DFT results

the reaction RuO2* → RuO* + O* on Ru(0001) precovered with 3.9 CO per nm², 1.02 nm² cell by harmonic transition-state theory on RPBE//rev-vdW-DF2 (remark: any barrier to entering the layer is left out) -> log10 of the reaction probability per collision from the gas (300 °C, if the layer doesn't block it) 0.0
reaction Mo(CH2CHCH2)Cp(CO)2* → Mo(CH2CHCH2)(CO)2* + (Cp)* on Mo(110) precovered with 4.6 H per nm², supercell area of 1.75 nm² by harmonic transition-state theory on r2SCAN+rVV10//rev-vdW-DF2 (remark: the same calculation in rev-vdW-DF2 missed its lab check on clean surfaces' barriers; may be too fast, as any rise to the separated fragments isn't counted; DFT didn't follow the whole path) -> log10 of the reaction probability per collision from the gas (300 °C, if the layer doesn't block it) 0.0